{"formula": "In₂CaCl₄", "sg": "Pbam, No. 55", "xc": "DFT (r2SCAN)", "magnetic moment per atom [μB per atom]": 0.0}
{"formula": "Ti₆N₅", "sg": "C2/m, No. 12", "xc": "DFT (r2SCAN)", "magnetic moment per atom [μB per atom]": 0.0}
{"formula": "Ruddlesden-Popper Fe₃Sr₄O₁₀", "xc": "r2SCAN+U", "remark": "the magnetic order is undecided", "magnetic moment per atom [μB per atom]": 0.7}
{"formula": "chalcopyrite CdSiAs₂", "sg": "I4̄2d, No. 122", "xc": "HSE06+D3", "magnetic moment per atom [μB per atom]": 0.0}
{"formula": "ScTi2N3", "sg": "P-3m1", "xc": "DFT (r2SCAN)", "magnetic moment per atom [μB per atom]": 0.0}
{"formula": "Ga₃Ni₄Mn", "sg": "R3̄m, No. 166", "xc": "DFT (r2SCAN)", "magnetic moment per atom [μB per atom]": 0.6}
{"formula": "Cu2CdGeSe3S", "sg": "Cm", "xc": "r2SCAN+rVV10", "magnetic moment per atom [μB per atom]": 0.0}
{"formula": "Zn₂SrBa₂P₄", "sg": "C2/m, No. 12", "xc": "LAK", "magnetic moment per atom [μB per atom]": 0.0}
{"formula": "Sn₁₁InMn₁₂Tm₂", "sg": "P6̄m2, No. 187", "xc": "DFT (r2SCAN)", "remark": "4f moments left out; the magnetic order is undecided", "magnetic moment per atom [μB per atom]": 1.6}
{"formula": "ThMgC", "sg": "P4/nmm", "xc": "DFT (r2SCAN)", "magnetic moment per atom [μB per atom]": 0.0}
{"formula": "SrB₂S₄", "sg": "R3̄, No. 148", "xc": "DFT (r2SCAN)", "magnetic moment per atom [μB per atom]": 0.0}
{"formula": "HgSH", "sg": "P2₁/c, No. 14", "xc": "r2SCAN+D4", "magnetic moment per atom [μB per atom]": 0.0}
{"formula": "Mg3MnNi2", "sg": "Fd-3m", "xc": "DFT (r2SCAN)", "remark": "the magnetic order is undecided", "magnetic moment per atom [μB per atom]": 0.6}
{"formula": "Cu2CdSiTe2S2", "sg": "Fmm2", "xc": "r2SCAN+rVV10", "magnetic moment per atom [μB per atom]": 0.0}
{"formula": "Rh₂SrH₇", "sg": "Cmmm, No. 65", "xc": "DFT (r2SCAN)", "magnetic moment per atom [μB per atom]": 0.0}
{"formula": "ZnHf₂C", "sg": "Cmcm, No. 63", "xc": "DFT (r2SCAN)", "magnetic moment per atom [μB per atom]": 0.0}